Computed values

Crystal; System; Method; Remark; Result
bare W(100) slab; one impact of a neutral 15 eV He atom, incident along the normal, on a line that passes 0.35 Å from W 1.5 Å below the top and 1.87 Å from W 3.1 Å below the top, slab at 0 K, depths below the host's highest atom, negative above it; r²SCAN molecular dynamics; one trajectory, not a mean; "projectile kinetic energy at 17.8 fs 8.89 eV; projectile kinetic energy at 24.7 fs 12.17 eV; projectile kinetic energy at 27.4 fs 12.94 eV; projectile kinetic energy at 30 fs 13.26 eV; projectile kinetic energy at 35.1 fs 13.47 eV"
bare Pt(111) slab; one impact of a neutral 4 eV Xe atom, angle to normal: 45°, impact parameters: 0.97 Å and 1.34 Å (two top-layer Pt atoms), slab temperature: 0 K, depth origin: topmost host atom, positive downward; r²SCAN molecular dynamics; one trajectory, not a mean; "projectile kinetic energy at 1.3 fs 4.06 eV; projectile kinetic energy at 27.2 fs 4.10 eV; projectile kinetic energy at 53.6 fs 4.13 eV; projectile kinetic energy at 80.1 fs 4.05 eV; projectile kinetic energy at 107.2 fs 3.53 eV; projectile kinetic energy at 136.8 fs 2.57 eV"
Si(100)-(2×1), with one H on each dimer atom; one impact of a neutral 25 eV He atom, incident along the normal, on a line that passes 1.92 Å from Si 1.2 Å below the top and 0.14 Å from Si 2.5 Å below the top, slab at 0 K, depths below the host's highest atom, negative above it; r²SCAN molecular dynamics; "the pseudopotentials make the closest collision's repulsion too low; one trajectory, not a mean"; "projectile kinetic energy at 0.4 fs 24.99 eV; projectile kinetic energy at 2.2 fs 24.98 eV; projectile kinetic energy at 4.1 fs 24.92 eV; projectile kinetic energy at 6 fs 24.67 eV; projectile kinetic energy at 7.9 fs 23.63 eV; projectile kinetic energy at 9.9 fs 20.47 eV"